DFT results

According to PBEsol on r2SCAN+rVV10 geometries, the perovskite compound CaTiO3 ((111) film at +2% biaxial strain, space group Pc, pseudocubic axes a ≤ b ≤ c) (remark: not checked against measurements) has a mean Born effective charge Z*_aa of Ca of 2.45 e, a bb component of the Born effective charge tensor averaged over Ca sites of 2.45 e, an avg. Ca Born effective charge (BEC, cc component) of 2.43 e, a mean Born effective charge Z*_aa of Ti of 6.75 e, a bb component of the Born effective charge tensor averaged over Ti sites of 6.75 e and an avg. Ti Born effective charge (BEC, cc component) of 6.52 e.